| compound | space group | system | method | remark | result |
|---|---|---|---|---|---|
| cubic GaP | - | Cd-for-Ga substitution complexed with an O-for-P substitution, net charge -2 e | r2SCAN meta-GGA | - | Ga Bader charge averaged over 2 atoms located 2.5 Å from the center of the defect 1.05 e; Ga Bader charge (one atom, 2.6 Å from the defect center) 0.45 e; P Bader charge (one atom, 2.9 Å from the defect center) -0.79 e; P Bader charge averaged over 2 atoms located 3.4 Å from the center of the defect -0.81 e; P Bader charge averaged over 2 atoms located 3.7 Å from the center of the defect -0.80 e; P Bader charge (one atom, 3.8 Å from the defect center) -0.82 e |
| hydroxylated α-Al2O3(1-102), with 4.1 terminal OH and 4.1 bridging OH per nm², after adsorbing 3.3 HF per nm² | - | 1.22 nm^2 surface supercell | r2SCAN+rVV10 | the starting surface has a lower form | valence band edge of the top half of the slab, referenced to the vacuum level -6.65 eV; conduction band minimum of the slab's upper half relative to vacuum -1.10 eV |
| nitrogen substituting for oxygen near the interface of amorphous SiO2 on amorphous InGaZnO4 | - | 1.3 Å into the amorphous InGaZnO4 from interface 1, at a site bonded to 1 Ga + 2 In, Fermi level at the VBM of amorphous InGaZnO4, against N2 molecules and O2 molecules | r2SCAN meta-GGA | one site in one model; not checked against measurements | E^f (q = 0) 4.51 eV; E^f (q = -1) 5.83 eV |
| nitrogen substituting for oxygen near the interface of amorphous HfO2 on amorphous InGa3Zn2O8 | - | at a depth of 1.9 Å in amorphous HfO2 from interface 1, with 3 Hf and 1 Zn nearest neighbors | r2SCAN meta-GGA | one site in one model; shallow levels aren't counted; includes a wider rearrangement of the stack; a more oxidized form may be more stable | equilibrium charge state for E_F = E_VBM of a-InGa3Zn2O8 5 e; thermodynamically stable charge state for E_F at the a-InGa3Zn2O8 CBM 4 e |
| gaseous Ni(CO)2(NCMe) | - | name: (acetonitrile)dicarbonylnickel | CCSD(T)//ωB97X-D3(BJ) | not checked against measurements; the ion may have a lower form; spin-contaminated | adiabatic electron affinity (EA_a) 0.17 eV |
| rhombohedral perovskite LaAlO3 | - | Si-for-Al substitution complexed with an O monovacancy, lowest-energy configuration for each charge state | r2SCAN meta-GGA | rough, as the host's stress is far from linear; not checked against measurements | defect relaxation volume in charge state +1 at E_F = E_VBM -4.8 Å3; defect relaxation volume in charge state +1 at E_F = E_CBM -5.7 Å3; dΔE_f/dε for (001) in-plane biaxial strain (positive in tension), q = +1, ε_F = 0 at the VBM 111 meV/%; lowest slope of formation energy vs. tensile strain among defect orientations, uniaxial stress along [100], charge +1, Fermi level at the valence band maximum -10 meV/%; formation energy change per unit tensile strain under [100] uniaxial stress, highest value over orientations, q = +1, E_F at the valence band maximum 44 meV/% |
| cubic SrTiO3 | Pm-3m, No. 221 | interstitial Mn | HSE06 hybrid DFT | this charge state isn't settled | distance between Mn and its nearest neighbor O in the +7 charge state 1.79 angstrom; distance between Mn and its nearest neighbor O in the +3 charge state 1.84 angstrom; distance between Mn and its nearest neighbor O in the +2 charge state 1.89 angstrom |
| the reaction Si3H8* → SiH3SiH2* + SiH3* on Si-terminated NbSi2(10-12) precovered with 13.7 Si per nm² | - | 1.53 nm² cell | harmonic transition-state theory on rev-vdW-DF2 | this method missed its lab check on clean surfaces' barriers; the layer has a lower arrangement that the search missed | log10 of the forward rate coefficient in s⁻¹ at 200 °C 3.1; log10 of the forward rate coefficient in s⁻¹ at 300 °C 4.6; log10 of the forward rate coefficient in s⁻¹ at 400 °C 5.7; log10 of the reverse rate coefficient in s⁻¹ per surface site at 300 °C, for unit coverages of the reacting species -4.3; log₁₀ of the surface reaction probability per collision from the gas phase at 300 °C -6.8 |
| a-In–Ga–Zn–O with cation ratio In:Ga:Zn = 3:1:1 | - | In atom (bonded to 6 O; 3.37 Å from the defect) at interstitial H (charge -1; as H on metal; nearest metals Zn at 1.6 Å, In at 2.0 Å, In at 2.7 Å, Ga at 3.1 Å and In at 3.4 Å) | r2SCAN meta-GGA | such values missed their lab check, which had only other elements; a learned potential made the glass; usually not the lowest form at this charge | ¹¹⁵In NQCC (C_Q) -187 MHz; asymmetry η_Q of the quadrupole coupling tensor 0.26 |
| wurtzite AlN | - | Ga-for-Al substitution complexed with a S-for-N substitution, charge 0, spin 1/2, about Cs symmetry, nucleus: N with 4 Al at 1.86 to 1.90 Å, 3.21 Å from the atom with the most spin | r2SCAN on HSE06 geometries | - | ¹⁴N nuclear quadrupole coupling constant -0.18 MHz; net spin within the atom's Voronoi cell 0.047 electrons |
| amorphous Ga-Zn oxide (Ga:Zn = 2:1) | - | O atom (neighbours Ga at 1.87 Å (which has 4 O), Ga at 1.93 Å (3 O), Zn at 2.09 Å (5 O), Zn at 2.16 Å (4 O); 2.83 Å from the defect) at an O vacancy (charge +1; the missing O was bonded to 2 Ga and 1 Zn; nearest metals Ga at 1.9 Å, Zn at 2.2 Å, Ga at 2.7 Å, Ga at 3.1 Å and Ga at 3.3 Å) | r2SCAN meta-GGA | not checked against measurements; a learned potential made the glass; this form is never the stable one in HSE06 | oxygen-17 isotropic hyperfine coupling (HFC) -68.5 MHz; ¹⁷O hyperfine coupling A_xx (smallest-magnitude principal value) -58.6 MHz; principal ¹⁷O hyperfine coupling constant of intermediate magnitude -58.8 MHz; principal value of A(¹⁷O) with the largest magnitude -88.2 MHz |
| the reaction Cu(P(CH3)3)Cp(g) + 2 [AlH(CH3)2]2(g) → CuAl(s) + Al(CH3)2Cp(g) + 2 Al(CH3)3(g) + P(CH3)3(g) + 2 H2(g) | - | - | ωB97M-V with measured sublimation enthalpies and rev-vdW-DF2's formation energy of the solid | this method missed its lab check | ΔH_r at 298 K 0.23 eV |
| (001)-oriented ferroelectric KNbO3 film (P4mm) sandwiched between short-circuited cobalt-terminated CoAl(001) electrodes | - | 16 cation planes thick, ending in NbO2 below and KO above, CsCl-type CoAl strained to fit the film, abrupt single-domain model, polarized toward the top interface, reached by spontaneous reversal from the opposite polarity, planes counted from the interface that the polarization points away from | r2SCAN+rVV10 | not checked against measurements | electronic density of states D(E_F) in cation layer 1 0.15 per eV per cation; electronic density of states D(E_F) in cation layer 2 0.0033 per eV per cation; electronic density of states D(E_F) in cation layer 3 0.014 per eV per cation; electronic density of states D(E_F) in cation layer 4 0.00027 per eV per cation; electronic density of states D(E_F) in cation layer 5 0.0016 per eV per cation; electronic density of states D(E_F) in cation layer 6 2.7e-05 per eV per cation |
| Ar solute at the Σ5(210)[001] STGB in bcc Mo | - | Γ = 1/0.89 atoms/nm² | RPBE | only its sign in r2SCAN was checked against measurements | free-surface minus interface segregation energy per solute atom (Rice-Wang, negative = embrittling), with the solute at its as-cleaved surface site -6.51 eV |
| GaN | F-43m, No. 216 | stretched along [100], otherwise unconstrained | r2SCAN meta-GGA | - | volume strain ε_V in tension at ε = 15% 6.0 %; volume strain ε_V in tension at ε = 17.5% 7.4 %; volume strain ε_V in tension at ε = 20% 9.0 %; volume strain ε_V in tension at ε = 22.5% 10.7 %; volume strain ε_V in tension at ε = 25% 12.5 %; volume strain ε_V in tension at ε = 27.5% 14.4 % |
| free-standing (-111) slab of monoclinic (P21/c) ZrO2 with 6 cation layers | - | unpassivated, 1 Hf on Zr sites per 44 Å² surface cell, dopants in the subsurface cation layer | PBEsol on r2SCAN+rVV10 geometries | not checked against measurements | solution energy (taking up monoclinic HfO2 and giving off monoclinic ZrO2) 0.005 eV per Hf; change in vacuum-level offset upon doping (face nearer the dopants minus far face) 0.02 eV |